{"formula": "S vacancy plus H close to the interface between amorphous SiO2 and a MoS2 monolayer", "case": "1.5 Å into the monolayer MoS2 from interface 1", "xc": "HISS", "remark": "one site in one model; the same calculation in HSE06 missed its lab check", "trap energy above the valence band of 1L MoS2, +1/0 transition [eV]": 0.48, "trap energy above the valence band of 1L MoS2, 0/-1 transition [eV]": 1.24}